DFT results

## Ag2HgGeSe4 (Pmn21), under biaxial strain of +1% in the (001) plane
HSE06 results
theoretical minimum direct band gap: 0.575 eV

## Li3YAs2 (P-3m1)
GW (G0W0@HSE06) results
theoretical minimum direct band gap: 2.043 eV

## ScAgHfS4 (Imma), in the ScAgHfSe4 lattice
r²SCAN results
theoretical minimum direct band gap: 1.322 eV

## Ge4SeTe3 (Pm)
evGW0@r²SCAN results
theoretical minimum direct band gap: 0.421 eV